Computed values

r²SCAN on r²SCAN+rVV10 geometries gives 2H-WSe2 (P63/mmc) with V on 12.5% of the W sites (2.0×10²¹ cm⁻³) (bulk layered crystal, periodic array of neutral dopants, at the undoped r2SCAN+rVV10 lattice, no spin-orbit coupling) (remark: not checked against measurements) a centroid of the majority-spin V d resonance in the valence band relative to E_VBM of -0.78 eV, a bottom of the majority-spin V d level in the valence band (above the valence band edge) of -1.08 eV, a top of the majority-spin vanadium d level in the valence band, referenced to the valence band top of -0.17 eV, an occupation of the majority-spin V d level in the valence band of 94 % and a share on V of the majority-spin V d level in the valence band of 34 %.